First-principles data

With PBEsol at r2SCAN's lattice, we obtain for Mg on Si's site next to interstitial H in beta-Si3N4 in P63/m (charge -1, C1 symmetry) (remark: further local modes may be missing) a length of the defect's H-N bond of 1.065 angstrom and a H···N distance from the defect H atom to the nearest acceptor it points toward of 1.694 angstrom.
Calculations on a complex of nitrogen incorporated on the oxygen sublattice and hydrogen at an interstitial site in hafnon (HfSiO₄) (C1-symmetric defect with net charge 0) with r2SCAN yield a length of the defect's H-N bond of 1.025 angstrom, a H···O distance from the defect H atom to the nearest acceptor it points toward of 2.118 angstrom and a total spin magnetic moment of 0 μ_B.
Calculations on interstitial H next to interstitial N in wurtzite AlN in P63mc (charge 0, C1 symmetry) with HSE06 at r2SCAN's lattice yield a length of the defect's H-N bond of 1.022 angstrom and a H···N distance from the defect H atom to the nearest acceptor it points toward of 2.128 angstrom.
Calculations on interstitial H in h-BN in P63/mmc (at the measured lattice, charge +1, C3v symmetry) with HSE06 yield a length of the defect's H-N bond of 1.038 angstrom and a H···N distance from the defect H atom to the nearest acceptor it points toward of 2.504 angstrom.
Calculations on a complex of aluminum incorporated on the silicon sublattice and hydrogen at an interstitial site in sinoite (Si₂N₂O) (C1-symmetric defect with net charge 0) with r2SCAN yield a length of the defect's H-N bond of 1.032 angstrom, a H···O distance from the defect H atom to the nearest acceptor it points toward of 2.432 angstrom and a total spin magnetic moment of 0 μ_B.
Calculations on a complex of iron incorporated on the gallium sublattice and hydrogen at an interstitial site in α-GaN (charge state 0, Cs symmetry) with PBEsol at r2SCAN's lattice yield a length of the defect's H-N bond of 1.047 angstrom.